Relaxed structures from a DFT study of the reaction SiH3N(CH3)2* → SiH2N(CH3)2* + H* on Si-terminated tetragonal WSi2(112) precovered with 9.6 CO per nm²

They can include metastable forms and reference structures, such as a clean host or a free molecule. Learned potentials proposed many of the starting structures, and made any amorphous part.

A slab (C12O12Si60W24), relaxed in rev-vdW-DF2 with the first 48 atoms held:
108
Lattice="12.8777 0 0 -3.2607 9.6582 0 0 0 27.5" pbc="T T F"
Si 3.079 3.092 6
Si 9.518 3.092 6
Si -0.154 6.311 6
Si 6.285 6.311 6
Si 3.051 9.531 6
Si 9.49 9.531 6
Si 5.51 2.3 6.67
Si 11.949 2.3 6.67
Si 2.276 5.519 6.67
Si 8.715 5.519 6.67
Si -0.957 8.739 6.67
Si 5.482 8.739 6.67
W 1.479 1.485 7.322
W 7.918 1.485 7.322
W 4.685 4.705 7.322
W 11.124 4.705 7.322
W 1.451 7.924 7.322
W 7.89 7.924 7.322
Si 3.887 0.671 7.973
Si 10.326 0.671 7.973
Si 0.654 3.89 7.973
Si 7.093 3.89 7.973
Si 3.86 7.109 7.973
Si 10.299 7.109 7.973
Si 3.085 3.098 8.643
Si 9.524 3.098 8.643
Si -0.148 6.317 8.643
Si 6.29 6.317 8.643
Si 3.057 9.537 8.643
Si 9.496 9.537 8.643
W 5.493 2.283 9.294
W 11.932 2.283 9.294
W 2.26 5.503 9.294
W 8.699 5.503 9.294
W -0.973 8.722 9.294
W 5.465 8.722 9.294
Si 1.462 1.468 9.946
Si 7.901 1.468 9.946
Si 4.668 4.688 9.946
Si 11.107 4.688 9.946
Si 1.435 7.907 9.946
Si 7.874 7.907 9.946
Si 3.893 0.676 10.616
Si 10.332 0.676 10.616
Si 0.66 3.896 10.616
Si 7.099 3.896 10.616
Si 3.866 7.115 10.616
Si 10.304 7.115 10.616
W 3.059 3.071 11.33
W 9.507 3.078 11.318
W -0.126 6.306 11.316
W 6.245 6.292 11.301
W 3.052 9.494 11.335
W 9.457 9.566 11.318
Si 5.488 2.259 11.891
Si 2.248 5.492 11.854
Si -0.948 8.721 11.857
Si 5.491 8.723 11.888
Si 11.932 2.326 11.952
Si 8.69 5.495 12.042
Si 7.888 1.4 12.646
Si 4.629 4.698 12.62
Si 7.952 7.862 12.589
Si 1.42 1.438 12.721
Si 1.411 7.928 12.696
Si 11.044 4.724 12.822
W 10.31 7.237 13.061
W 7.023 3.799 13.229
W 3.945 0.696 13.358
W 10.322 0.828 13.374
W 0.765 3.87 13.39
W 4.052 7.13 13.443
Si 9.296 3.093 13.832
Si 3.09 3.094 13.874
Si 3.068 9.416 13.921
Si -0.209 6.184 13.987
Si 9.366 9.419 14.05
Si 6.214 5.943 14.056
Si 2.088 5.902 14.412
Si 6.306 8.346 14.437
Si -1.218 8.974 14.352
Si 5.582 2.323 14.65
Si 11.94 2.413 14.765
C 10.254 4.237 14.915
Si 9.757 6.042 15.125
C 7.349 3.918 15.198
C -1.456 6.857 15.213
C 9.803 0.997 15.304
C 1.053 3.456 15.339
C 7.138 6.946 15.32
C 3.754 0.714 15.364
C 4.31 3.525 15.429
C 4.121 7.274 15.45
C 6.53 0.952 15.583
O 11.163 3.589 15.74
C -0.257 0.873 15.767
O -1.075 8.111 15.796
O 8.351 6.725 15.861
C 1.691 6.081 16.24
O 4.162 4.299 16.331
O 9.565 1.112 16.441
O 7.476 3.959 16.36
O 3.643 0.735 16.525
O 1.289 3.252 16.471
O 4.142 7.362 16.608
O 6.863 0.625 16.675
O -0.13 0.581 16.913
O 1.315 6.215 17.311
